We ran r²SCAN on a Ga atom (with a share of the trapped electrons; neighbours O at 1.87, 1.88 and 1.92 Å; nearest metal Ga at 2.57 Å; 1.5 Å from the defect) at an O vacancy (charge 0; the missing O was bonded to 2 Ga and 2 Zn; nearest metals Ga at 1.5 Å, Ga at 1.6 Å, Zn at 2.5 Å, Zn at 3.3 Å and Zn at 3.6 Å) in a-InGaZnO4 (low density, 5.24 g/cc) (remark: such values missed their lab check; a learned potential made the glass) and found that its quadrupole coupling C_Q of ⁷¹Ga is 20.8 MHz and its field-gradient asymmetry η is 0.67.

We ran LAK on r2SCAN geometries on a Ga atom (bonded to 5 O at 1.82 to 2.10 Å) in amorphous Ga2O3 (pristine, quenched model 2) (remark: such values missed their lab check; a learned potential made the glass) and found that its quadrupole coupling C_Q of ⁷¹Ga is 15.1 MHz.